r2SCAN gives interstitial H in CaAu3Si in P4/nmm a binding energy E_b of one inserted H atom of -0.38 eV, a relaxation volume of one H interstitial of 3.5 Å^3 and a total magnetic moment of the cell with one extra H atom relative to the pristine cell of 0.00 μB. r2SCAN gives H in an interstitial position (H_{i}) in Yb4ZrN4 in P2/m a binding energy E_b of one inserted H atom of 1.39 eV, a relaxation volume of one H interstitial of -1.1 Å^3 and a total magnetic moment of the cell with one extra H atom relative to the pristine cell of 0.13 μB. r2SCAN gives H in an interstitial position (H_{i}) in PtGaGe in F-43m a binding energy E_b of one inserted H atom of -0.95 eV, a relaxation volume of one H interstitial of 6.6 Å^3 and a total magnetic moment of the cell with one extra H atom relative to the pristine cell of 0.00 μB. r2SCAN predicts that H in an interstitial position (H_{i}) in ThUPt2 in Pmmn has a binding energy E_b of one inserted H atom of 0.33 eV, a relaxation volume of one H interstitial of -1.8 Å^3 and a total magnetic moment of the cell with one extra H atom relative to the pristine cell of 0.62 μB. r2SCAN gives interstitial H in Ti5N6 in Cmcm a binding energy E_b of one inserted H atom of -0.51 eV, a relaxation volume of one H interstitial of 2.4 Å^3 and a total magnetic moment of the cell with one extra H atom relative to the pristine cell of 0.00 μB. r2SCAN gives H in an interstitial position (H_{i}) in VWNi2B2 in Pmn21 a binding energy E_b of one inserted H atom of -0.85 eV, a relaxation volume of one H interstitial of 2.3 Å^3 and a total magnetic moment of the cell with one extra H atom relative to the pristine cell of 0.00 μB. r2SCAN gives interstitial H in CoB in Pnma a binding energy E_b of one inserted H atom of -1.25 eV, a relaxation volume of one H interstitial of 2.6 Å^3 and a total magnetic moment of the cell with one extra H atom relative to the pristine cell of 0.00 μB. r2SCAN gives H in an interstitial position (H_{i}) in Cr3Si5B in Cmcm a binding energy E_b of one inserted H atom of -1.52 eV, a relaxation volume of one H interstitial of 3.8 Å^3 and a total magnetic moment of the cell with one extra H atom relative to the pristine cell of 0.01 μB. r2SCAN gives interstitial H in Co12Zn3InN3 in P4mm a binding energy E_b of one inserted H atom of 0.12 eV, a relaxation volume of one H interstitial of 2.7 Å^3, a total magnetic moment of the cell with one extra H atom relative to the pristine cell of 0.15 μB and a decrease in total magnetic moment on adding one H atom of -0.15 μB. r2SCAN predicts that interstitial H in Li6MgTe4 in P-4m2 has a binding energy E_b of one inserted H atom of -1.84 eV, a relaxation volume of one H interstitial of 3.6 Å^3 and a total magnetic moment of the cell with one extra H atom relative to the pristine cell of 1 μB. r2SCAN gives interstitial H in rammelsbergite (NiAs2) in Pnnm a binding energy E_b of one inserted H atom of -0.85 eV, a relaxation volume of one H interstitial of 6.5 Å^3 and a total magnetic moment of the cell with one extra H atom relative to the pristine cell of 0.00 μB. r2SCAN predicts that H in an interstitial position (H_{i}) in Ni2GaSi3 in C2221 (remark: in a cell of 12 atoms) has a binding energy E_b of one inserted H atom of -0.67 eV and a relaxation volume of one H interstitial of 5.2 Å^3. r2SCAN gives interstitial H in SrTi2Al20 in Fd-3m a binding energy E_b of one inserted H atom of -0.32 eV, a relaxation volume of one H interstitial of 3.2 Å^3 and a total magnetic moment of the cell with one extra H atom relative to the pristine cell of 0.00 μB. r2SCAN gives interstitial H in Mg11Zn4TiS16 in P1 a binding energy E_b of one inserted H atom of 0.06 eV, a relaxation volume of one H interstitial of -4.1 Å^3 and a total magnetic moment of the cell with one extra H atom relative to the pristine cell of -1 μB. r2SCAN predicts that H in an interstitial position (H_{i}) in hexagonal Ta2N in P-31m has a binding energy E_b of one inserted H atom of -0.28 eV, a relaxation volume of one H interstitial of 0.9 Å^3 and a total magnetic moment of the cell with one extra H atom relative to the pristine cell of 0.00 μB. r2SCAN predicts that H in an interstitial position (H_{i}) in Co3Sn7 in Im-3m (remark: in a cell of 20 atoms) has a binding energy E_b of one inserted H atom of -0.61 eV and a relaxation volume of one H interstitial of 6.7 Å^3. r2SCAN predicts that H in an interstitial position (H_{i}) in LaCuAl3 in C2/m has a binding energy E_b of one inserted H atom of 0.95 eV, a relaxation volume of one H interstitial of -1.1 Å^3 and a total magnetic moment of the cell with one extra H atom relative to the pristine cell of 0.00 μB. r2SCAN predicts that H in an interstitial position (H_{i}) in Nb5MoSb2 in P-4m2 (remark: in a cell of 8 atoms) has a binding energy E_b of one inserted H atom of -0.04 eV and a relaxation volume of one H interstitial of 2.8 Å^3. r2SCAN predicts that H in an interstitial position (H_{i}) in Co3NiIr4As24 in R-3 has a binding energy E_b of one inserted H atom of -0.89 eV, a relaxation volume of one H interstitial of 5.3 Å^3 and a total magnetic moment of the cell with one extra H atom relative to the pristine cell of 0.00 μB. r2SCAN predicts that interstitial H in La2PtGe in P21/m has a binding energy E_b of one inserted H atom of 0.55 eV, a relaxation volume of one H interstitial of -0.8 Å^3 and a total magnetic moment of the cell with one extra H atom relative to the pristine cell of 0.00 μB. r2SCAN gives interstitial H in Li2MnTe2 in P-3m1 a binding energy E_b of one inserted H atom of -0.96 eV, a relaxation volume of one H interstitial of 102.7 Å^3 and a total magnetic moment of the cell with one extra H atom relative to the pristine cell of 1 μB. r2SCAN predicts that H in an interstitial position (H_{i}) in V5Ni6Sn6 in Cm has a binding energy E_b of one inserted H atom of -0.47 eV, a relaxation volume of one H interstitial of 3.9 Å^3 and a total magnetic moment of the cell with one extra H atom relative to the pristine cell of 0.99 μB. r2SCAN predicts that interstitial H in La4Ti26N39 in P1 has a binding energy E_b of one inserted H atom of 0.86 eV, a relaxation volume of one H interstitial of -0.2 Å^3 and a total magnetic moment of the cell with one extra H atom relative to the pristine cell of 1 μB. r2SCAN gives H in an interstitial position (H_{i}) in Mg2MnNi2Cu in Cmcm a binding energy E_b of one inserted H atom of 0.09 eV, a relaxation volume of one H interstitial of 4.2 Å^3, a total magnetic moment of the cell with one extra H atom relative to the pristine cell of 0.27 μB and a decrease in total magnetic moment on adding one H atom of -0.27 μB.